Computed values

H3PO4-aided Si-N hydrolysis step in aqueous etching of hydrogen-rich nitride or polysilazane (cluster model SiH3-NHSiH3), 3 further explicit waters, etchant at 1 mol/L, associative path by ωB97M-V/SMD//B3LYP-D4 (remark: this method missed its lab check; ωB97M-V's Si-N barriers are far below those from measured etch rates) => gas-phase electronic contribution to the activation free energy at 25 °C -23.6 kJ/mol, implicit solvation term in ΔG‡ (25 °C) 7.9 kJ/mol, zero-point energy contribution to the Gibbs free energy of activation at 25 °C 13.0 kJ/mol, thermal enthalpy term in the activation free energy at 25 °C -0.7 kJ/mol, −TΔ‡S (25 °C) 53.7 kJ/mol
diamond cubic Si in Fd-3m, Pd on Si's site, charge -1, spin 1/2, about C1 symmetry, nucleus: Pd with 4 Si at 2.31 to 2.36 Å, part of the defect and with the most spin by HSE06 (remark: not the lowest state that a search found; the ground state is unsure) => Voronoi spin population of the atom 0.220 electrons, s-orbital spin population in the atom's PAW sphere -0.001 electrons, site-projected net spin of p character (PAW sphere) 0.033 electrons, d-projected spin magnetization within the atom's PAW sphere 0.089 electrons
HfO2/nitrided SiO2 on Si(001), O atom (bonded to 2 Si at 1.65 to 1.71 Å with an angle of 142°; 2.9 Å from the defect's centre; 1.2 Å into the amorphous SiO2 from the Si/SiO2 interface at the channel's upper face) at a Si dangling bond (backed by three Si) (charge 0; spin moment 1 μB; 1.1 Å into the Si from the Si/SiO2 interface at the channel's upper face) in a stack by r2SCAN ΔSCF on HSE06 geometries (remark: atoms' shifts narrowly missed their lab check; one small model of the interface; the mean of any spin-split line) => O 1s CLS vs. the same atom with the defect absent -0.06 eV
Si-terminated fluorite NiSi2(111) / one sheet of graphene / Si-terminated fluorite NiSi2(111) junction, listed from the bottom up, matched at 3:7:3 surface cells, strained by up to 0.7%, each crystal's close-packed rows turned from the last one's by 11° then 11°, the two leads aligned, taking the sheet's zigzag rows by vdW-DF-cx (remark: the same calculation in r2SCAN missed its lab check; an idealized interface) => work of adhesion (between the graphene and the upper NiSi2) 0.38 J/m²
bare ruthenium(0001), reaction RuO4 → RuO3* + O* at a full inhibitor layer of 2,2,6,6-tetramethyl-3,5-heptanedione (enol) (bound by Hthd → C11H19O2* + ½ H2; 1.9 per nm²), 1.57 nm² cell, gas at 10 Pa by transition-state theory on rev-vdW-DF2//r2SCAN+rVV10 (remark: not checked against measurements; from a constrained structure, not a true saddle; the inhibitors move aside, over an unknown barrier; the top may be a constrained point on the way into the layer; with estimated vibrations) => log10 of the reactive sticking probability at 250 °C -0.1
unsupported 5-cation-layer Hf0.5Zr0.5O2 (101) slab cleaved from the tetragonal P42/nmc phase, indexed on a 3.6 × 3.6 × 5.2 Å cell, Hf and Zr in alternate planes, with 3 NH3 taken up on each face per 45 Å² cell by r2SCAN+rVV10 (remark: not checked against measurements; it may have no barrier to the lower form; some molecules are loosely bound and turn easily; sensitive to the arrangement of H; only metastable) => mean net atomic charge from Bader analysis for oxygen bonded to 3 cations at the surface with the higher vacuum energy level -1.34 e, avg. O bond length (O CN = 4, higher-E_vac side) 2.20 Å, mean net atomic charge from Bader analysis for oxygen bonded to 4 cations at the surface with the higher vacuum energy level -1.34 e
gas-phase dissociative ionization e⁻ + SnEt2Cl → SnEtCl + C2H5⁺ + 2 e⁻ by B2GP-PLYP-D3(BJ)//ωB97X-D3(BJ) (remark: not checked against measurements) => thermochemical reaction threshold ΔE(0 K) 9.27 eV
Hf0.5Zr0.5O2 (polar orthorhombic Pca2₁) doped with Sc on 6.25% of the cation sublattice and charge-balanced by vacancies on 1.56% of O sites, (001) film at +3% biaxial strain, one quasi-random Hf15Zr15Sc2O63 cell, uniform polarization reversal through the tetragonal structure by PBEsol (remark: not checked against measurements; the tetragonal structure is no minimum here, so the path may pass by others) => E_reversed − E_initial (dopants fixed in place) 6.8 meV per formula unit, ferroelectric polarization P_s along c, half of the total reversal 2P_s 39.3 μC/cm²